At the r2SCAN-D4/SMD//B3LYP-D4 level, the breaking of the Si-O bond in a cluster model of SiO2, Si(OSiH3)F2-OSiH3, on reaction with OH⁻ in the aqueous phase (6 further explicit waters, etchant at 1 mol/L, associative path) (remark: this method missed its lab check; in ωB97M-V/SMD it lies below a neighboring minimum, so is no barrier from that side) shows a relative free energy ΔG of the Si–O bond-breaking transition state TS5 at 25 °C (separated reactants taken as zero) of 7.6 kJ/mol.
At the harmonic transition-state theory on RPBE//rev-vdW-DF2 level, IrH(PF3)4* → IrH(PF3)3* + PF3* on Ir(111) precovered with 5.0 O atoms/nm² (1.61 nm² cell) (remark: any barrier to entering the layer is left out; the saddle is mainly another motion than the bond's breaking; may be too fast, as any rise to the separated fragments isn't counted) shows a log10(reaction probability per collision from the gas) at 300 °C, site blocking by the layer ignored of -28.6.
According to LAK on r2SCAN geometries, a Ga atom (neighbours O at 1.80, 1.86 and 1.89 Å; H at 1.61 Å; nearest metal Zn at 2.52 Å; 1.61 Å from the defect) at an O vacancy holding one H (charge +1; as H on metal; the missing O was bonded to 2 Ga and 1 Zn; nearest metals Ga at 2.1 Å, Zn at 2.3 Å, Ga at 2.4 Å, Ga at 3.0 Å and Zn at 3.2 Å) in Ga-Zn-O in the amorphous phase (Ga:Zn at. ratio 1:2) (remark: such values missed their lab check; a learned potential made the glass; includes a lasting rearrangement of the glass) has a ⁷¹Ga QCC (C_Q) of 19.5 MHz and an asymmetry parameter η of the electric field gradient tensor of 0.70.
According to LAK on r2SCAN geometries, In2O3 (Ia-3) doped with tellurium to 9.5×10²⁰ cm⁻³ (3.12% of the indium sites) (periodic array of neutral dopants, site beside 6 O, at the undoped r2SCAN lattice, site symmetry 3, no spin-orbit coupling) (remark: not checked against measurements; another form is close in energy, and other methods may prefer it) has an rms electron–impurity matrix element times supercell volume at momentum transfer 0.62 Å⁻¹, 1.21 eV from the band edge of 170 eV Å³.